Calculated properties

Compound	Symmetry	System	Functional	Total net spin on carbon atoms [electrons]	Total net spin on oxygen atoms [electrons]	Total net spin on silicon atoms [electrons]
4H-SiC	P63mc	O on C's site next to O on C's site, 4H polytype, charge -1, spin 1/2, on the hexagonal site of C and the hexagonal site of C, about C1 symmetry	HSE06	0.28	0.03	0.69